Simulation summary

[GGA-PBE] Hf3Si3N8 in P-6 (remark: doubtful: it includes the strain energy of another functional's geometry): formation energy = -1.23 eV/atom
[GGA-PBEsol] monoclinic In2B3N5 in C2, monoclinic: V/N = 9.3 A^3/atom
[GGA-PBEsol] rhombohedral ordered Ta0.5Nb0.5C in R-3m, rhombohedral: lattice parameter a = 3.142 angstrom, lattice parameter c = 15.41 angstrom, mass density = 11.26 g/cm³, mean NN distance = 2.217 angstrom, shortest center-to-vertex distance in the Nb coordination polyhedron = 2.233 angstrom, maximum first-shell Nb–neighbour separation r_max = 2.233 angstrom
[MACE-MPA-0 (machine-learned potential)] monoclinic ordered Ge0.25Si0.75O2 in C2, monoclinic, (100) biaxial strain, ε = -1.6%: V/N = 15.2 A^3/atom
[GGA-PBE] InGe2SbS5, free-standing 2D crystal, +2.4% equibiaxial in-plane strain: strain energy Es = 9.107 meV atom⁻¹, avg. in-plane σ2D (tension > 0) = 4.019 N/m
[r2SCAN meta-GGA] rhombohedral LuIn2GaO6 in R3, rhombohedral: formation energy = -2.36 eV/atom
[GGA-PBE] Heusler MnCo2Si in Fm-3m, at 2.5 GPa: N(E) within ~0.2 eV of EF = 0.312 states/eV per atom, average vF = 5.037 10⁵ m/s, spin polarization P close to the Fermi level = 99.83 %, maximum local spin moment = 2.891 μB; vs experiment: MnCo2Si (L21, Fm-3m) at ambient pressure: ordered moment = 3.6 μB (for Mn)
[PBE+D3(BJ)] monoclinic AsSb3Se3Te3 in Cm, monoclinic, P = 6 GPa: lattice parameter a = 14.00 angstrom, b lattice parameter = 3.925 angstrom, lattice parameter c = 8.995 angstrom, mass density = 7.127 g/cm³, mean NN distance = 2.698 angstrom, shortest center-to-vertex distance in the As coordination polyhedron = 2.566 angstrom